orthorhombic Nd$_{3}$Ba$_{3}$NaSi$_{6}$O$_{20}$ [Ama2, #40] / DFT (r2SCAN) / average partial charge on sodium by Bader partitioning: 0.90 e / average partial charge on barium by Bader partitioning: 1.66 e / average partial charge on neodymium by Bader partitioning: 2.28 e / average partial charge on silicon by Bader partitioning: 3.31 e / average partial charge on oxygen by Bader partitioning: -1.63 e
Ba5SrMg4 [P4/mmm] / DFT (r2SCAN) / average partial charge on barium by Bader partitioning: 0.85 e / average partial charge on strontium by Bader partitioning: -0.22 e / average partial charge on magnesium by Bader partitioning: -1.00 e
tetragonal ZrHfMg [I4mm, #107] / DFT (r2SCAN) / average partial charge on magnesium by Bader partitioning: 1.12 e / average partial charge on hafnium by Bader partitioning: -1.08 e / average partial charge on zirconium by Bader partitioning: -0.04 e
tetragonal Al$_{9}$Nb$_{3}$Ti$_{4}$ [P4/mmm, #123] / DFT (r2SCAN) / average partial charge on titanium by Bader partitioning: 0.97 e / average partial charge on niobium by Bader partitioning: -0.32 e / average partial charge on aluminum by Bader partitioning: -0.32 e
rhombohedral AuRb$_{5}$Sb$_{2}$ [R-3m, #166] / r2SCAN+rVV10 / average partial charge on rubidium by Bader partitioning: 0.71 e / average partial charge on gold by Bader partitioning: -0.88 e / average partial charge on antimony by Bader partitioning: -1.33 e
triclinic C$_{7}$H$_{14}$ClN$_{10}$O$_{6}$Sm [P-1, #2] / r2SCAN+rVV10 / average partial charge on samarium by Bader partitioning: 2.33 e / average partial charge on carbon by Bader partitioning: 1.14 e / average partial charge on oxygen by Bader partitioning: -1.27 e / average partial charge on nitrogen by Bader partitioning: -0.63 e / average partial charge on hydrogen by Bader partitioning: 0.32 e / average partial charge on chlorine by Bader partitioning: -0.76 e
monoclinic CrSc$_{2}$Tl$_{3}$Te$_{6}$ [C2/m, #12] / r2SCAN+rVV10 / average partial charge on thallium by Bader partitioning: 0.48 e / average partial charge on scandium by Bader partitioning: 1.69 e / average partial charge on chromium by Bader partitioning: 1.06 e / average partial charge on tellurium by Bader partitioning: -0.98 e
orthorhombic HfLa$_{3}$As$_{4}$ [Cmmm, #65] / r2SCAN+rVV10 / average partial charge on lanthanum by Bader partitioning: 1.59 e / average partial charge on hafnium by Bader partitioning: 1.84 e / average partial charge on arsenic by Bader partitioning: -1.65 e
orthorhombic KRbTe [Pnma, #62] / r2SCAN+rVV10 / average partial charge on rubidium by Bader partitioning: 0.76 e / average partial charge on potassium by Bader partitioning: 0.76 e / average partial charge on tellurium by Bader partitioning: -1.52 e
tetragonal Bi$_{2}$YO$_{4}$Br [P4/mmm, #123] / DFT (r2SCAN) / average partial charge on yttrium by Bader partitioning: 2.29 e / average partial charge on bismuth by Bader partitioning: 1.87 e / average partial charge on oxygen by Bader partitioning: -1.32 e / average partial charge on bromine by Bader partitioning: -0.72 e
monoclinic Mo$_{5}$Zr [C2/m, #12] / DFT (r2SCAN) / average partial charge on zirconium by Bader partitioning: 1.14 e / average partial charge on molybdenum by Bader partitioning: -0.23 e
orthorhombic Ga$_{2}$NiPr [Cmmm, #65] / DFT (r2SCAN) / average partial charge on praseodymium by Bader partitioning: 1.51 e / average partial charge on nickel by Bader partitioning: -0.67 e / average partial charge on gallium by Bader partitioning: -0.42 e
monoclinic InCa$_{4}$Ge [C2/c, #15] / DFT (r2SCAN) / average partial charge on calcium by Bader partitioning: 1.26 e / average partial charge on indium by Bader partitioning: -2.94 e / average partial charge on germanium by Bader partitioning: -2.11 e
La8PtP3Te4 [R-3m] / r2SCAN+rVV10 / average partial charge on lanthanum by Bader partitioning: 1.60 e / average partial charge on platinum by Bader partitioning: -1.98 e / average partial charge on phosphorus by Bader partitioning: -1.85 e / average partial charge on tellurium by Bader partitioning: -1.32 e
K2InTe2 [Cmc21] / r2SCAN+rVV10 / average partial charge on potassium by Bader partitioning: 0.79 e / average partial charge on indium by Bader partitioning: 0.48 e / average partial charge on tellurium by Bader partitioning: -1.03 e
Sc6MgCu5 [Cmmm] / DFT (r2SCAN) / average partial charge on scandium by Bader partitioning: 1.42 e / average partial charge on magnesium by Bader partitioning: 1.11 e / average partial charge on copper by Bader partitioning: -1.92 e